The band of the antisymmetric N-C stretch of CH3 bonded to N (mixed with the skeletal bend at Si bonded to N and three Si; rock of CH3 bonded to N; one mode per cell) at the reacting site after the step SiMe3(NMe2) → SiMe3* + NMe2* on bare buckled-dimer Si(100)-p(2×2) surface (A_cell = 1.2 nm²) was studied in GGA-PBEsol (remark: the product may have lower forms), where its mean length of the bonds involved in the stretch equals 1.445 Å.
The band of the Si-O stretch of OH bonded to Si (mixed with the motion of the slab's own bonds; 2 modes per cell) at the reacting site before the step Hf-O-H* + SiCl4 → Hf-O-SiCl3* + HCl (earlier: HfCl4 binds at O-H and loses Cl as HCl, then H2O replaces the grafted group's Cl with OH, releasing HCl (three times)) on α-cristobalite SiO₂(101) surface with 4.9 single silanol groups per nm² (A_cell = 1.6 nm²) was studied in GGA-PBEsol, where its mean length of the bonds involved in the stretch equals 1.623 Å.
The band of the N-H stretch of hydrogen-bonded NH bonded to two Si (2 modes per cell) at the reacting site after the step N-H* + SiMe2(NMe2)2 → N-SiMe(NMe2)2* + CH4 on β-Si₃N₄(0001) with 6.0 NH₂/nm² and 6.0 NH/nm² (A_cell = 1.5 nm²) was studied in GGA-PBEsol (remark: the product may have lower forms), where its mean length of the bonds involved in the stretch equals 1.043 Å.